Calculated properties

Formula; Symmetry; System; Functional; Largest spin moment on one atom [μB]; lab value
MnWO₄; No. 2; at the lattice parameters of CuWO₄; HISS; 4.329; unstrained MnWO4 (P2/c): ordered moment 4.42 μB (for Mn)